{"compound": "Li2CoF4", "space_group": "Imma", "method": "r2SCAN+U", "remark": "the magnetic order is undecided", "maximum on-site magnetic moment [μ_B]": 2.62, "saturation magnetisation μ_0M_s [T]": 0.00, "lowest energy among non-FM spin configurations, referenced to FM [meV per magnetic atom]": 0.0}
{"compound": "Zr3Co8Ga", "space_group": "R3m", "method": "r²SCAN", "maximum on-site magnetic moment [μ_B]": 1.54, "saturation magnetisation μ_0M_s [T]": 0.67, "absolute spin polarisation at the Fermi level [%]": 52, "lowest energy among non-FM spin configurations, referenced to FM [meV per magnetic atom]": 36}